Calculated properties

With HSE06 ΔSCF on r2SCAN geometries, we obtain for amorphous In-Ga-Zn-O (In:Ga:Zn = 5:1:3) (pristine) (remark: such values missed their lab check; a learned potential made the glass) a change in the mean binding-energy difference O 1s less In 3d (relative to crystalline In2O3, highest of 6 quenched samples) of 0.06 eV, a scatter (1σ) of the change in the mean binding-energy difference O 1s less In 3d (over 6 quenched samples) of 0.05 eV, a change in the mean binding-energy difference O 1s less Zn 2p (relative to crystalline ZnO, mean over 6 quenched samples) of -0.44 eV, a change in the mean binding-energy difference O 1s less Zn 2p (relative to crystalline ZnO, lowest of 6 quenched samples) of -0.55 eV, a change in the mean binding-energy difference O 1s less Zn 2p (relative to crystalline ZnO, highest of 6 quenched samples) of -0.35 eV and a scatter (1σ) of the change in the mean binding-energy difference O 1s less Zn 2p (over 6 quenched samples) of 0.1 eV.